First-principles data

With PET-OMat-S (machine-learned potential), we obtain for Sr substituting for Ba in BaPtGa2 (R-3m) (1 in 8) a substitution energy of 0.0 eV.
With LDA, we obtain for calcium carbonate-IIIb (remark: doubtful: it includes the strain energy of another functional's geometry) a formation energy per atom of -2.5 eV atom⁻¹. In the lab, CaCO3 (R-3c) shows a formation enthalpy of -1208 kJ/mol (298 K).
With HSE06, we obtain for V substituting for Te in alpha-TeO2 (P41212) (1 in 8) (remark: doubtful) a computed maximum gap around the Fermi energy of 2.889 eV. Experiment gives undoped TeO2 (α, P41212) an optical gap of 3.75 eV.
Calculations on orthorhombic Y$_{4}$BiTe$_{3}$ (Cmmm) with r2SCAN yield a density ρ of 6.583 g cm⁻³, an average nearest-neighbor distance of 3.101 Å, a cell parameter a of 8.775 Å, a lattice constant b of 12.41 Å, a lattice parameter c of 4.387 Å and an average bond length from Y to its 6 closest atoms of 3.103 Å.
With HSE06, we obtain for a Cl dopant on a S site (Cl$_{S}$) in cubic Pd$_{3}$S$_{4}$ (Fd$\bar{3}$m) (site fraction 1/32) a substitution energy of 0.3 eV.
With r2SCAN+SOC, we obtain for the (1 1 0) facet of tetragonal Ti$_{3}$Ru$_{2}$Cu (P4/mmm) (8.6 Å thick layer) a surface energy σ of 2.3 J/m2.
Calculations on CaIrO3-type magnesium metasilicate with HISS yield a computed maximum gap around the Fermi energy of 8.637 eV and a computed occupied-unoccupied gap of 8.637 eV. Experiment gives MgSiO3 (enstatite, Pbca) a band gap of 8.8 eV (300 K, normal-incidence specular reflectance).
Calculations on the (100) surface of MgPt5Pd2 (I4/mmm) (9.7 Å film) with BEEF-vdW yield a computed E$_{gap}$ of 0.0 eV.
With HSE06, we obtain for a neutral In-on-Ga antisite (site 1 of 3) in In4Ga3PAs6 (P1) (28-atom cell) a computed maximum gap around the Fermi energy of 0.838 eV and a computed occupied-unoccupied gap of 0.838 eV.
With PET-OMat-S (machine-learned potential), we obtain for a Ga dopant on a Co site (Ga$_{Co}$) (next to 1 Cu, 1 In and 6 Sb) in trigonal In$_{3}$Cu$_{2}$Co$_{2}$Sb$_{3}$ (P3m1) (site fraction 1/6) a substitution energy of 0.3 eV.
Calculations on a (110)-oriented film of Nb$_{4}$VC$_{5}$ (roughly 9 Å in thickness, a {321} face of the cubic parent, outermost niobium substituted with tantalum) with HSE06 yield a computed E$_{gap}$ of 0.0 eV.
With PBEsol+D3(BJ), we obtain for the (1 0 0) facet of tetragonal ordered Mg$_{0.4}$Cd$_{0.6}$Te (I$\bar{4}$m2) (4.6 Å thick layer) a valence band maximum below the vacuum level of 5.6 eV.
Calculations on the (1 0 0) facet of orthorhombic Y$_{3}$Pt (Pnma) (3.5 Å thick layer) with HSE06 yield a computed E$_{gap}$ of 0.0 eV.
With r2SCAN, we obtain for a neutral Ni vacancy (V$_{Ni}$) (next to 6 Ge, 3 Ni and 4 Pt) in trigonal Pt$_{3}$Ni$_{4}$Ge$_{4}$ (P3m1) (33-atom supercell, referenced to the pure elements) an E$_{f}$ of 0.1 eV.
Calculations on a Sn dopant on a Cu site (Sn$_{Cu}$) in cuprite cuprous oxide (site fraction 1/16) with PET-OMat-S (machine-learned potential) yield a substitution energy of 0.1 eV.
With r2SCAN, we obtain for the (0 1 0) facet of orthorhombic HfCo$_{6}$Zn$_{5}$ (Cmmm) (6.1 Å thick layer) a total magnetic moment per atom of 0.6 μB/atom.